With HISS, we obtain for vacant O site near the boundary between non-crystalline HfO2 and non-crystalline Al2O3 (site in the amorphous Al2O3 film, 3.1 Å off interface 2, CN = 3 (Al)) (remark: one site in one model; the defect moves or rebonds away from this site; not converged with the cell's size; a lower structure may be missing; the same calculation in HSE06 missed its lab check) a thermodynamic charge-state transition energy (+2/0) measured from the valence band top of amorphous HfO2 of 4.60 eV.

With HSE06 hybrid DFT, we obtain for an O vacancy near the interface of amorphous HfO2 on amorphous SiO2 (2.7 Å into the amorphous HfO2 from interface 1, at a site bonded to 3 Hf) (remark: one site in one model; includes a wider rearrangement of the stack; not converged with the cell's size; a lower structure may be missing; this method missed its lab check) a thermodynamic charge-state transition energy (+2/+1) measured from the valence band top of amorphous HfO2 of 4.07 eV, a CTL (+2/+1) depth below the a-HfO2 CBM of 1.48 eV, a thermodynamic charge-state transition energy (+2/+1) measured from the valence band top of amorphous SiO2 of 4.86 eV and a CTL (+2/+1) depth below the a-SiO2 CBM of 2.61 eV.